Simulation summary

DFT (r2SCAN) predicts that tetragonal LiMnBi$_2$ [No. 129] (remark: not the ground state) has a magnetic moment of 0.97 μB/atom.
DFT-PBEsol gives monoclinic KFeSe$_2$ [No. 15] ((001) biaxial strain, ε = +2%) a magnetic moment of 0.00 μB/atom.
DFT-PBEsol predicts that rhombohedral LaFe$_3$B$_4$O$_{12}$ [No. 155] (+1.5% (0001) biaxial strain, out-of-plane dimension fixed) (remark: not the ground state) has a magnetic moment of 0.75 μB/atom.
PBE0 gives tetragonal CaMnSb$_2$ [No. 139] (under 8 GPa) a magnetic moment of 0.00 μB/atom.